With GFN1-xTB (tight binding), we obtain for rock-salt gallium nitride [Fm3̄m] (-1% biaxial strain in the (111) plane) an energy difference ΔE with respect to the unstrained lattice of 1.579 meV atom⁻¹ and an avg. in-plane stress (+ = tension) of -2.352 GPa.
With DFT (LDA), we obtain for B₂NP [Pmn2₁] (+3.6% shear strain between [100] and [010]) an energy difference ΔE with respect to the unstrained lattice of 7.312 meV atom⁻¹ and a shear stress τ of 7.734 GPa.
With PET-OMAD-S (machine-learned potential), we obtain for Pd₂AuZn₃ [P4/mmm] (+1.5% biaxial strain in the (001) plane, other dimensions held) an energy difference ΔE with respect to the unstrained lattice of 5.802 meV atom⁻¹ and an avg. in-plane stress (+ = tension) of 4.186 GPa.
Calculations on Pb₂SnSSe₂ [P3̄m1] (+1% biaxial strain in the (10-10) plane) with DFT (r2SCAN) yield an energy difference ΔE with respect to the unstrained lattice of 1.524 meV atom⁻¹ and an avg. in-plane stress (+ = tension) of 0.871 GPa.
Calculations on RbTlPdF3Br [Pm] (+1% biaxial strain in the (001) plane) with vdW-DF yield an energy difference ΔE with respect to the unstrained lattice of 0.574 meV atom⁻¹ and an avg. in-plane stress (+ = tension) of 0.366 GPa.
Calculations on BaSr₂CaO₄ [Cmmm] (-0.8% biaxial strain in the (001) plane) with PET-OMat-S (machine-learned potential) yield an energy difference ΔE with respect to the unstrained lattice of 1.290 meV atom⁻¹ and an avg. in-plane stress (+ = tension) of -1.431 GPa.
With DFT (LDA), we obtain for Ga₂At₃ [I4₁/amd] (-1.5% biaxial strain in the (110) plane) an energy difference ΔE with respect to the unstrained lattice of 1.729 meV atom⁻¹ and an avg. in-plane stress (+ = tension) of -0.554 GPa.
Calculations on CsKAg₂ZrS₄ [P2] (-1.2% biaxial strain in the (010) plane) with r2SCAN+D3(BJ)-ATM yield an energy difference ΔE with respect to the unstrained lattice of 1.512 meV atom⁻¹ and an avg. in-plane stress (+ = tension) of -0.748 GPa.
Calculations on TlHfS₂Cl [P2₁/m] (+3% uniaxial strain along [010], other dimensions held) with PET-OMAD-S (machine-learned potential) yield an energy difference ΔE with respect to the unstrained lattice of 5.833 meV atom⁻¹ and a σ_uniaxial (tensile > 0) of 2.382 GPa.
With DFT (LDA), we obtain for wurtzite InN [P63mc] (-2.4% uniaxial strain along [11-20]) an energy difference ΔE with respect to the unstrained lattice of 4.516 meV atom⁻¹ and a σ_uniaxial (tensile > 0) of -3.890 GPa.
Calculations on Hf2Ge [I4/mcm] (+4.5% shear strain between [001] and [110]) with PET-OMAD-S (machine-learned potential) yield an energy difference ΔE with respect to the unstrained lattice of 9.947 meV atom⁻¹ and a shear stress τ of 3.821 GPa.
Calculations on Li₃TaSe₂Te₂ [Cmm2] (+1.5% uniaxial strain along [010], other dimensions held) with DFT (r2SCAN) yield an energy difference ΔE with respect to the unstrained lattice of 0.406 meV atom⁻¹ and a σ_uniaxial (tensile > 0) of 0.257 GPa.